DFT results

compound & system & theory & remark & quadrupole coupling C_Q of ⁶⁷Zn [MHz] \\
\hline
amorphous InGaZnO4 of low density (5.53 g/cm³) & Zn atom (bonded to 4 O; 3.33 Å from the defect) at an O vacancy holding one H (charge -1; as H on metal; the missing O was bonded to 3 In and 1 Ga; nearest metals Ga at 2.0 Å, In at 2.2 Å, In at 2.3 Å, In at 2.7 Å and In at 3.0 Å) & LAK on r2SCAN geometries & such values missed their lab check; a learned potential made the glass; metals trap two of the electrons, and in HSE06 such forms are almost never as stable as charge +1 & 16.8 \\